Simulation summary

## thermal atomic layer deposition of NbSi2 from Nb(CH3)3Cl2 followed by SiH3CH3 on the Si-terminated NbSi2(10-12) surface, doses: 10 Pa for 2 s then 100 Pa for 10 s, with 5 s purges
a mean-field microkinetic model on optB88-vdW//rev-vdW-DF2 (worse than guessing on published processes) results
remark: this model missed its lab check; the model has no sink for the precursor's carbon, so any that stays limits growth; some by-products' volatility is assumed; saturation is unsure, as dense layers rebuild the surface; no growth of NbSi2, with solid C favoured; that may be false, as this functional puts deposition too far uphill
net Nb atom uptake per ALD cycle at 100 °C: 0.00 atoms/nm²
net Si atom uptake per ALD cycle at 100 °C: 0.00 atoms/nm²
net Nb atom uptake per ALD cycle at 400 °C: 0.00 atoms/nm²
net Si atom uptake per ALD cycle at 400 °C: 0.00 atoms/nm²